| Formula | Symmetry | Case | Functional | Remark | Bulk modulus B [GPa] |
|---|---|---|---|---|---|
| Cu1 Pd6 Pt1 | P4/mmm | - | PET-OMat-S (machine-learned potential) | - | 172 |
| W2AlC | P63/mmc | - | DFT-HSE06 | - | 233 |
| Cl4 Hg1 K2 | C2/m | - | SevenNet-0+D3(BJ) (machine-learned potential) | doubtful: it relaxed to a cell whose proportions differ from the given one's by over 8% | 22 |
| Co3 Cu5 Pt4 | P3m1 | same cell size and shape as Co3Ag4Cu5 | DFT-r2SCAN | - | 169 |
| Mo2 Ru5 | R-3m | - | PET-OMAD-S (machine-learned potential) | - | 295 |
| Au3 S3 Ta1 Te1 | R3m | - | DFT-PBEsol | - | 38 |
| Au2 Cs3 I1 | P4/mmm | - | DFT-r2SCAN | - | 13 |
| In2Rh | I4/mcm | - | SevenNet-0 (machine-learned potential) | - | 98 |
| Lu1 Sb1 Y1 | P4/nmm | same cell size and shape as YScSb | DFT-PBEsol | - | 89 |
| Ba3 Ge1 O5 | P-43m | - | rigid-ion Morse (force field) | - | 57 |
| Ca2CuGa3Al4 | P-4m2 | - | DFT-HSE06 | - | 65 |
| Fe3 Pd4 | C2/m | - | DFT-PBEsol | - | 192 |